Computed values

Crystal  Symmetry  Method  Result
ScSbTe$_3$  R3m  DFT-HSE06  theoretical smallest direct band-gap energy E$_g$,dir 1.13 eV
Cd$_6$MnO$_8$  Fm$\bar{3}$m  DFT-HSE06  theoretical smallest direct band-gap energy E$_g$,dir 1.70 eV; crystallographic density D$_x$ 7.19 g cm⁻³; energy above the convex hull of competing phases 11 meV per atom